DFT results

With DFT-PBEsol, we obtain for CdLa3Mg2 [Amm2, #38] (remark: doubtful: the cell and its end members may not have kept one structure) a mixing enthalpy with respect to I4/mmm MgLa2 and I4/mmm MgCd2 of -63.30 meV atom⁻¹.